First-principles data

At the PET-OMat-S (machine-learned potential) level, Y3HfCu2 (P4/mmm) shows a Hill-averaged shear modulus G<sub>H</sub> of 33.22 GPa, a Young's modulus (Voigt–Reuss–Hill average) of 85.54 GPa, an elastic stiffness coefficient c<sub>11</sub> of 104.8 GPa, an elastic stiffness coefficient c<sub>12</sub> of 45.58 GPa, an elastic stiffness coefficient c<sub>13</sub> of 50.57 GPa and an elastic stiffness coefficient c<sub>33</sub> of 100.5 GPa.
At the GGA-PBEsol level, Sr<sub>2</sub>SiGeO<sub>6</sub> (P2<sub>1</sub>) (at the lattice parameters of Ba<sub>2</sub>SiGeO<sub>6</sub>) shows a mean distance between the Sr site and its first-shell neighbors of 2.794 Å.
At the GGA-PBEsol level, Cu<sub>2</sub>ScMg (Fm-3m) (biaxially strained by -2% in the (111) plane) shows a density of states N(E) averaged over approximately E<sub>F</sub> ± 0.2 eV of 0.673 states/eV per atom, a mean Fermi velocity ⟨v<sub>F</sub>⟩ of 4.887 10⁵ m/s, an elastic strain energy of 7.637 meV atom⁻¹ and an average in-plane stress (tensile positive) of -3.964 GPa.
According to GGA-PBEsol, Al<sub>2</sub>ZnSrO<sub>5</sub> (C2) has a polycrystalline transverse sound velocity of 2.617 km s⁻¹ and an elastic Debye temperature θ<sub>D</sub> of 382.8 K.
At the LDA level, ScZrRuCo (F-43m) shows a compression modulus of 177 GPa.
According to OFR2, CaPd2Zn2 (I4/mmm) has a heat of formation of -0.51 eV per atom.
At the r²SCAN+rVV10 level, Sn<sub>3</sub>MoS<sub>7</sub>Se (P3m1) shows a calculated electronic band gap of 0.00 eV.
At the MACE-MPA-0 (machine-learned potential) level, GaIrTiSc (P4mm) shows a cell volume per atom of 16.8 A^3/atom.
According to r²SCAN, Bi<sub>5</sub>Ga<sub>2</sub>In<sub>3</sub> (R3m) has a lowest optical-branch frequency at the BZ center (negative for an imaginary mode) of 19.89 cm⁻¹.
According to GGA-PBEsol, GaIn<sub>5</sub>P<sub>6</sub> (C222) (remark: doubtful) has an orientationally averaged electronic relative permittivity ε<sub>r</sub>,∞ of 11.42, an average κ<sub>L</sub> at 300 K of 35.52 W/m·K, an isotropic average of the lattice thermal conductivity tensor at 300 K in the absence of isotopic disorder of 35.91 W/m·K and a directionally averaged long-wavelength refractive index of 3.379.
According to PET-MAD-S 1.6 (machine-learned potential), ZnSr<sub>3</sub>O<sub>4</sub> (I-42m) has a lowest optical-branch frequency at the BZ center (negative for an imaginary mode) of 102.6 cm⁻¹.
At the PET-OMAD-S (machine-learned potential) level, Ag<sub>2</sub>InAu<sub>2</sub>Sb (P-4m2) (remark: without LO-TO splitting) shows an ω<sub>max</sub>(Γ) of 149 cm⁻¹.
According to vdW-DF2, Sc2NiAl (P4/mmm) has a cell volume per atom of 18.4 A^3/atom.
According to vdW-DF3-opt2, Rh<sub>9</sub>Ta<sub>2</sub>Zr (P-3m1) ([11-20] axis strained uniaxially by +1%) has a density of states N(E) averaged over approximately E<sub>F</sub> ± 0.4 eV of 0.706 states/eV per atom.
At the AM05 level, rhombohedral KNbO3 (R3m) (+1.5% uniaxial strain along [1-100], other dimensions held) shows a calculated smallest direct gap of 3.254 eV.
At the TM level, CdZn<sub>2</sub>BeTe<sub>4</sub> (P-42m) (at the lattice parameters of BeMgZn<sub>2</sub>Te<sub>4</sub>) shows a calculated electronic band gap of 1.63 eV.